First-principles data

| formula | space group | functional | remark | configurational energy relative to the ordered Pm structure containing 57% unlike pairs [meV atom⁻¹] |
|---|---|---|---|---|
| BaSrCuAsO | Cm | DFT (PBEsol) | doubtful: a label or description may not fit the structure that was computed | 3.277 |
| KCdFBrCl | P1 | LC-ωPBE | doubtful: it includes the strain energy of another functional's geometry | 0.089 |